First-principles data

Formula & Space group & Method & Density of states within about 0.4 eV of the Fermi energy [states/eV per atom] \\
\hline
ordered Hf0.5Ti2.5Rh4In & No. 10 & r²SCAN & 0.804 \\